Formula; Space group; Case; Method; Hf Bader charge q (ground state) [e]; Δq_Bader(Hf) relative to the pristine bulk [e]
monoclinic hafnium oxide; #14; N_O–F_O complex, charge 0, on the O site with 3 Hf at 2.04 to 2.14 Å and the O site with 4 Hf at 2.14 to 2.25 Å, atom: Hf with 5 O at 2.05 to 2.23 Å, 1 N at 2.11 Å and 1 F at 2.31 Å, 2.1 Å from the defect; r2SCAN meta-GGA; 2.60; -0.05